Calculations on the (0001) surface of RuIrZn6 [P-3m1] with the study of adsorption in HSE06+D4 (starting from r2SCAN's structures) yield an adsorption energy of C by HSE06+D4 of 3.93 eV, an adsorption energy of CH3 by HSE06+D4 of 0.67 eV and an adsorption energy of C less that of CH3 by HSE06+D4 of 3.26 eV.